crystal, case, theory, remark, areal density of contacts from the film's N to the electrode's Pt [per nm²], shortest length of contacts from the film's N to the electrode's Pt [Å], mean length of contacts from the film's N to the electrode's Pt [Å], areal density of contacts from the film's Sc to the electrode's Pt [per nm²], shortest length of contacts from the film's Sc to the electrode's Pt [Å], mean length of contacts from the film's Sc to the electrode's Pt [Å]
shorted capacitor of wurtzite Al0.67Sc0.33N (0001) on Pt(111) and under W-ended WN(0001), "8 cation planes thick, ordered alloy with zigzag chains of the rarer cation, fcc Pt and NiAs-type WN strained to fit the film, abrupt single-domain model, polarized toward the top interface, at the interface that the polarization points away from", r2SCAN+rVV10, not checked against measurements, 10.9, 2.09, 2.12, 14.5, 2.66, 3.31